Simulation summary

- SrAg₂Si₂ (110) (I4/mmm): r2SCAN E_surf 1.01 J/m²